Simulation summary

| Formula | Symmetry | System | Method | Remark | Result |
|---|---|---|---|---|---|
| interstitial H in amorphous In-Ga-Zn oxide (In:Ga:Zn = 2:2:1) | - | charge -1, as a hydroxyl whose O is bonded to Ga at 2.07 Å, In at 2.27 Å, In at 2.35 Å, with the next O 2.16 Å from H | r²SCAN | a learned potential made the glass; this method's wavenumbers just missed their lab check | harmonic O-H stretch wavenumber 3690 cm-1; O-H bond length 0.969 Å; Bader charge of H 0.58 e |
| gas-phase reaction AlH3 → AlH + H2 | - | - | transition-state theory on ωB97M-V//PBE0-D3(BJ) | not checked against measurements | log10 of the high-pressure rate constant in s⁻¹ (200 °C) -15.9; log10 of the high-pressure rate constant in s⁻¹ (300 °C) -10.6; log10 of the high-pressure rate constant in s⁻¹ (400 °C) -6.9 |
| hydrogenated amorphous silicon carbonitride (SiCN:H) with 39% H (modelled as Si36N22C28H54) | - | reaction Si-H + HCl → Si-Cl + H2 of one molecule with one Si-H bond, at one 1.5 Å bond picked for a low transition state, with the attacked Si bonded to 1 H, 2 N and 1 C, and the leaving H to 1 Si, at the transition state | r2SCAN+rVV10 | the glass is a bond-switching model | Bader charge of the attacked Si 2.87 e; Bader charge of the leaving H -0.16 e; Bader charge of the molecule's Cl -0.71 e; Bader charge of the transferred H 0.12 e |
| an O vacancy with added 2 H near the interface of amorphous HfO2 on amorphous InGa3Zn2O8 | - | 1.0 Å into the amorphous HfO2 from interface 1 | r²SCAN | one site in one model; one charge is only metastable; the passivant doesn't stay bonded at the defect; includes a wider rearrangement of the stack; the same calculation in HSE06 missed its lab check | transition level above valence band of amorphous InGa3Zn2O8 (+4/+3) 4.26 eV; transition level above valence band of amorphous InGa3Zn2O8 (+4/+2) 2.09 eV |
| α-quartz SiO2 | P3221 | C on O's site, charge +1, spin 1/2, about C1 symmetry, nucleus: O with 2 Si at 1.61 Å, 2.84 Å from the atom with the most spin | HSE06 | this charge is never the stable one | isotropic ¹⁷O hyperfine coupling a -9.52 MHz; axial ¹⁷O hyperfine coupling b (A∥ = a + 2b) -3.79 MHz; quadrupole coupling eQVzz/h of ¹⁷O -5.29 MHz; field-gradient asymmetry η 0.21; net spin on the atom (in its Voronoi cell) 0.022 electrons; net s spin on the atom (in its PAW sphere) 0.001 electrons |
| gas-phase dissociative electron attachment e⁻ + GaMe(SMe) → Ga(SMe) + CH3⁻ | - | - | CCSD(T)//ωB97X-D3(BJ) | not checked against measurements | thermochemical threshold energy at 0 K 1.10 eV |
| added Co atom in a-SiOCN (11% H) | - | charge +2, Fermi level at mid-gap, mean over cells' lowest sites | r2SCAN+rVV10 on r2SCAN geometries | not checked against measurements; the glass is a bond-switching model | solution energy (against bulk Co) 4.14 eV; solution energy (against a free Co atom) -0.75 eV |
| HfN | Fm-3m | H trapped at a vacancy of Hf, H next to 1 N | r²SCAN | - | shortest H-N distance 1.04 Å; distance of H from the nearest ideal N site (an occupied one) 1.10 Å; distance of H from the nearest vacated Hf site 1.2 Å |
| solid Ru(C5Me5)2 | - | molecular crystal, space group Cmce, 2 formula units per primitive cell, hypothetical packing copied from the Fe analogue | rev-vdW-DF2 | - | density 1.398 g/cm³; shortest lattice constant 10.164 Å; middle lattice constant 11.521 Å; longest lattice constant 15.078 Å; lowest optical phonon wavenumber at Γ 21 cm-1 |
| gaseous MoF5(SMe) | - | name: pentafluoro(methanethiolato)molybdenum | binary-encounter-Bethe (BEB) theory on Hartree-Fock orbitals with an ωB97M-V threshold | not checked against measurements; Hartree-Fock's electronic state may differ from DFT's | peak total electron-impact ionization cross section 13.2 Å²; electron energy at the peak of the ionization cross section 104 eV |
| amorphous multicomponent oxide with In, Ga and Zn cations in a mole ratio of 5:1:6 | - | O atom (of a hydroxyl; neighbours Zn at 2.04 Å (which has 5 O), Zn at 2.09 Å (4 O), In at 2.22 Å (6 O); H at 1.011 Å; 1.01 Å from the defect) at an O vacancy holding two H (charge +2; as one H on metal and a hydroxyl; the missing O was bonded to 2 In and 1 Ga; nearest metals Ga at 1.7 Å, In at 2.1 Å, Zn at 3.2 Å, In at 3.3 Å and Zn at 3.4 Å) | LAK ΔSCF on r2SCAN geometries | a learned potential made the glass; without the cell's charged background, about 0.2 eV higher per unit of positive charge | core-level O 1s binding-energy shift (relative to its element's mean in the defect-free film) 1.58 eV |
| an extra H atom in amorphous Ta36Si14N50 | - | in one cell, at the most stable site, with nearby atoms Ta 1.83, Ta 1.90, N 2.24 Å away | r²SCAN | a learned potential made the glass | Bader charge of H -0.46 e; rough partial volume of H 1.0 Å³; largest displacement of a host atom (one of N) 0.11 Å |
| a 4-layer stack of MoSe2 in AbA BcB AbA BaB stacking | - | sites lettered from the bottom, anions in capitals | LDA | not checked against measurements | mean electrostatic potential at layer 2's atoms minus layer 1's (from the bottom) -49.7 mV; mean electrostatic potential at layer 3's atoms minus layer 2's (from the bottom) 62.5 mV; mean electrostatic potential at layer 4's atoms minus layer 3's (from the bottom) -12.7 mV |
| an O vacancy near the interface of SiO2 on Si(111) | - | 2.5 Å into the amorphous SiO2 from interface 2, at a site bonded to 2 Si | HSE06 | one site in one model; one charge is only metastable; a lower state of another sort isn't counted; this method missed its lab check | transition level above valence band of Si (+1/0) -2.52 eV; transition level below conduction band of Si (+1/0) 3.64 eV; transition level above valence band of amorphous SiO2 (+1/0) 1.10 eV; transition level below conduction band of amorphous SiO2 (+1/0) 6.37 eV |
| HF-induced Ge-H cleavage in Ge(GeH₃)F₂-H (Ge cluster model, aqueous) | - | 3 further explicit waters, etchant at 1 mol/L, associative path | ωB97M-V/SMD//B3LYP-D4 | this method missed its lab check; the change with temperature is unreliable; ωB97M-V's barriers for Ge and SiGe are far above those from measured etch rates | Gibbs energy barrier at 80 °C (largest rise from the reactants or any minimum reached first) 125.7 kJ/mol; log10 of the Eyring rate per bond in s⁻¹ (80 °C, 1 mol/L of etchant) -5.7 |
| IGZO | P2/m, monoclinic | Mg incorporated on the Zn sublattice complexed with a native O interstitial, with its cations ordered, in its lowest form at each charge | HSE06 | the pair may not be bound; the supercell may bias an open shell's anisotropy; not checked against measurements | transition level above the valence band top at a hydrostatic volume change of -1.5% (+1/0) 0.818 eV; transition level above the valence band top at a hydrostatic volume change of +1.5% (+1/0) 0.908 eV; transition level above the valence band top at -2% biaxial strain in the (001) plane (+1/0) 1.119 eV; transition level above the valence band top at +2% biaxial strain in the (001) plane (+1/0) 0.634 eV; transition level above the valence band top at -1% strain under uniaxial stress along [100] (+1/0) 0.902 eV; transition level above the valence band top at +1% strain under uniaxial stress along [100] (+1/0) 0.823 eV |
| SiHN(CH₃)₂(ads) → N(CH₃)₂(ads) + SiH(ads) on TiSi(210) (Si termination, cell axes b < c < a) | - | - | rev-vdW-DF2 | - | N-Si distance in the transition state (breaking bond) 2.92 Å; magnitude of the transition state's imaginary frequency (rigid slab) 102 cm-1; net Bader charge on the adsorbate in the transition state -0.70 e; zero-point correction to the forward barrier -0.07 eV |
| Cl atom loss from gaseous ScOCl to form ScO | - | - | PBE0-D3(BJ)//ωB97X-D3(BJ) | not checked against measurements | bond dissociation energy at 0 K 4.71 eV |
| bare TiN(100) | - | reaction HfCl4 → HfCl3* + Cl* at a full inhibitor layer of 3-hexyne (bound by hexyne → C6H9* + ½ H2; 2.8 per nm²), less one molecule per cell,, 1.78 nm² cell | r2SCAN+rVV10 | not checked against measurements; its electronic state is in doubt | transition-state energy (relative to the separated reactants) -1.16 eV; activation barrier (from the adsorbed state) 0.90 eV; shift of the transition-state energy by the inhibitor (inhibited less uninhibited surface, each at its best site) 0.89 eV; reaction energy (from the separated reactants to the adsorbed products) -1.25 eV |
| a 5-layer stack of WSe2 in AbA CaC AcA CbC BcB stacking | - | sites lettered from the bottom, anions in capitals | LDA | not checked against measurements | lattice constant (fixed at the lone layer's) 3.252 Å; electrostatic potential step (vacuum above minus below) 1.1 mV; out-of-plane 2D polarization (positive upward) 0.010 pC/m |
| zinc-blende AlP | F-43m | N on P's site, neutral | r2SCAN + T-matrix and Boltzmann transport | this method missed its lab check | lattice thermal conductivity at 300 K (1e17 defects/cm³) 106 W/(m K); lattice thermal conductivity at 300 K (1e18 defects/cm³) 105 W/(m K); lattice thermal conductivity at 300 K (1e19 defects/cm³) 98.7 W/(m K); lattice thermal conductivity at 300 K (1e20 defects/cm³) 71.2 W/(m K); lattice thermal conductivity at 300 K (1e21 defects/cm³) 35.1 W/(m K) |
| oxygen vacancy near the a-Al₂O₃/a-InGa₃Zn₂O₈ interface | - | 4.9 Å into the amorphous InGa3Zn2O8 from interface 1, at a site bonded to 1 Ga + 1 In + 1 Zn | HISS | one site in one model; a metastable level in HSE06; the glass itself may hold the carrier; a lower structure may be missing; the same calculation in HSE06 missed its lab check | transition level above valence band of amorphous InGa3Zn2O8 (+2/+1) 3.31 eV |
| the gas-phase dissociative ionization e⁻ + MoF3 → MoF2⁺ + F + 2 e⁻ | - | - | r2SCAN-D4//ωB97X-D3(BJ) | not checked against measurements | thermochemical threshold energy at 0 K 14.36 eV |
| H diffusion into the Si-terminated (112) surface of tetragonal MoSi₂ | - | the most weakly bound atom of an adsorbed layer of 9.7 H atoms/nm² (8 per cell), with the others left on the surface, from its most stable site up to 2.15 Å deep to that 2.15 to 4.3 Å deep, no tunneling | BEEF-vdW + harmonic transition-state theory on rescaled rev-vdW-DF2 geometries and vibrations | not checked against measurements | log10 of the rate constant in s⁻¹ (200 °C) 10.2; log10 of the rate constant in s⁻¹ (300 °C) 10.8; log10 of the rate constant in s⁻¹ (400 °C) 11.1 |